Simulation summary

Formula & System & Functional & Remark & Result \\
\hline
amorphous In-Ga-Zn oxide (In:Ga:Zn = 2:1:1) & hydroxyl's O at interstitial H (charge +1) & LAK ΔSCF on r2SCAN geometries & a learned potential made the glass; some sites aren't minima in HSE06; some sites include a lasting rearrangement of the glass & scatter (1σ) of the core-level O 1s binding-energy shift (over 27 sites) 0.36 eV \\
a-In–Ga–Zn–O with cation ratio In:Ga:Zn = 1:3:2 & O atom (of those within 4 Å) whose 1s level changes most at an O vacancy (charge +2) & HSE06 ΔSCF on r2SCAN geometries & not checked against measurements; a learned potential made the glass; some sites include a lasting rearrangement of the glass & scatter (1σ) of the core-level O 1s binding-energy shift (over 19 sites) 0.49 eV \\
a-In-Ga-O (cation ratio In:Ga = 1:1) & O atom (of those within 4 Å) whose 1s level changes most at interstitial H (charge -1) & r2SCAN ΔSCF & not checked against measurements; a learned potential made the glass; some sites include a lasting rearrangement of the glass; most sites probably have a lower form & scatter (1σ) of the core-level O 1s binding-energy shift (over 16 sites) 0.39 eV \\
amorphous Ga-Zn oxide (Ga:Zn = 5:1) & O atom (of those within 4 Å) whose 1s level changes most at an O vacancy (charge +2) & LAK ΔSCF on r2SCAN geometries & not checked against measurements; a learned potential made the glass; some sites include a lasting rearrangement of the glass & scatter (1σ) of the core-level O 1s binding-energy shift (over 7 sites) 0.59 eV \\